Q: What does r²SCAN give for trigonal Cs1 F2 K2 Na1 O6 V2 in P-3m1, No. 164?
A: The self-trapping energy for holes is 0.66 eV and the depth of the hole polaron level is 1.60 eV.

Q: What does r²SCAN give for triclinic sodium molybdenum oxide Na4MoO5 in P-1, No. 2?
A: The self-trapping energy for holes is 1.04 eV and the depth of the hole polaron level is 2.45 eV.

Q: What does r²SCAN give for Ba2BiInO6 in R-3?
A: The self-trapping energy for holes is 0.19 eV and the depth of the hole polaron level is 0.85 eV.

Task: estimate the r2SCAN+rVV10 result for B4O5S in P21/m.
Answer: self-trapping energy for holes 0.42 eV and depth of the hole polaron level 1.10 eV